[r²SCAN+rVV10] monoclinic CsNaInI3 (P2_1/m, monoclinic): mean Bader charge (Cs) = 0.83 e, mean Bader charge (Na) = 0.86 e, mean Bader charge (In) = 0.58 e, mean Bader charge (I) = -0.76 e